Simulation summary

YThN2 (I41/amd, tetragonal), (001) face by r²SCAN => work function Φ 1.90 eV
Li2CuSn (F-43m), (110) surface by r²SCAN => work function Φ 4.01 eV
LaIr2Sn2 (P4/nmm, tetragonal), (100) face by GGA-PBE => work function Φ 3.97 eV
Zr11Te8 (C2/m, monoclinic), (001) face by r²SCAN+rVV10 => work function Φ 3.83 eV
AcIr (Pm-3m), (211) surface by GGA-PBE => work function Φ 2.82 eV
CsCl-type MgPd, (211) face by GGA-PBE => work function Φ 3.82 eV
KAg2Si2 (I4/mmm), (101) surface by GGA-PBE => work function Φ 2.66 eV
NaPdH (I4/mmm, tetragonal), (110) face by r²SCAN => work function Φ 3.30 eV
KWO3 (Pm-3m, cubic), (110) face by r²SCAN => work function Φ 3.56 eV
BaPt2 (P6/mmm, hexagonal), (11-20) face by GGA-PBE => work function Φ 3.51 eV
Ba3MgTe2S3 (P63/mcm, hexagonal), (11-20) face by r²SCAN+rVV10 => work function Φ 2.67 eV
AcRhGe (Pnma, orthorhombic), (101) face by r²SCAN => work function Φ 2.17 eV
Ta2N (P-31m), (0001) surface by r²SCAN => work function Φ 4.85 eV
Hf2Sb (I4/mmm, tetragonal), (001) face by r²SCAN+rVV10 => work function Φ 4.55 eV
L21 Ni2HfGa, (111) face, non-spin-polarized by r²SCAN => work function Φ 4.87 eV
BaIr2Ge2 (I4/mmm), (001) surface by r²SCAN => work function Φ 1.38 eV